TM predicts that monoclinic sulfur dioxide in #4 (under 1.5 GPa) has a calculated E_g of 2.54 eV.